Formula, System, Method, Remark, "Integrated IR absorption intensity per cell, polarised along the surface normal [km/mol]"
α-cristobalite SiO2(101) with 4.9 single silanols per nm², "band of the bend of OH bonded to Mg and Si (mixed with the Si-O stretch of OH bonded to Mg and Si; the lower in wavenumber of 2 such; one mode per cell) at the reacting site after the step Mg-O-H* + HfCl4 → Mg-O-HfCl3* + HCl (earlier: MgCp2 binds at O-H and loses Cp as CpH, then H2O replaces the grafted group's Cp with OH, releasing CpH), 1.6 nm² cell", PBEsol, not checked against measurements; the product may have lower forms, 12